Simulation summary

Mo3Si (Pm-3n), Al impurity, rich limits from the elemental reference phases or the onset of spontaneous vacancy formation, neglecting secondary compound phases / PBEsol on r²SCAN geometries (remark: not checked against measurements; this route is in doubt) / equilibrium activation energy of diffusion as an interstitial, from its most stable site (Mo-rich) 8.46 eV / equilibrium activation energy of diffusion as an interstitial, from its most stable site (Si-rich) 6.98 eV
Ni3Si (Pm-3m), Cu impurity, rich limits from the elemental reference phases or the onset of spontaneous vacancy formation, neglecting secondary compound phases / PBEsol on r²SCAN geometries (remark: not checked against measurements) / equilibrium activation energy of diffusion as an interstitial, from its most stable site (Ni-rich) 3.98 eV / equilibrium activation energy of diffusion as an interstitial, from its most stable site (Si-rich) 4.68 eV